DFT results

ordered Mg0.25Cd0.75, (111) film, film thickness ~10 Å | PBEsol | DOS near EF (about ±0.2 eV) 0.448 states/eV per atom
FeNiB2 (Pmc21), (010) surface, 11.7 Å film | PBEsol (remark: doubtful) | DOS near EF (about ±0.2 eV) 0.648 states/eV per atom
Re3Ir (I4/mmm) | PBE | DOS near EF (about ±0.2 eV) 0.735 states/eV per atom | avg. Fermi velocity vF 5.734 10⁵ m/s
Mg4PdZn (C2/m), (100) surface, 20.1 Å film | PBE | DOS near EF (about ±0.2 eV) 0.353 states/eV per atom
Fe5Co (Cmmm) | BLYP | DOS near EF (about ±0.2 eV) 0.691 states/eV per atom | spin polarization P close to the Fermi level 19.36 % | maximum local spin moment 2.529 μ_B
In, (001) film, about 12 Å thick, with Au for the outermost In | PBEsol (remark: doubtful) | DOS near EF (about ±0.2 eV) 0.531 states/eV per atom
β-AlNi, (110) surface, 22.5 Å thick film | r2SCAN | DOS near EF (about ±0.2 eV) 0.441 states/eV per atom
Ga2GeTe (R3m) | r2SCAN+D3(BJ) | DOS near EF (about ±0.2 eV) 0.026 states/eV per atom
InGaTe2 (R-3m), (11-20) surface, 6.3 Å film | PW91 | DOS near EF (about ±0.2 eV) 0.284 states/eV per atom
CoNiAl2 (Pmm2) | PBE | DOS near EF (about ±0.2 eV) 0.620 states/eV per atom | avg. Fermi velocity vF 3.127 10⁵ m/s
InCu3O2 (R-3m) | PBE+D3(BJ) (remark: doubtful) | DOS near EF (about ±0.2 eV) 0.052 states/eV per atom
MoTe2 (P21/m), sheet, 1 layer | r2SCAN+rVV10 | DOS near EF (about ±0.2 eV) 0.175 states/eV per atom